rutile TiO2 (P42/mnm), at 4.5 GPa by rigid-ion Morse (force field) => lowest optical phonon at the zone centre (negative if imaginary) 219.5 cm⁻¹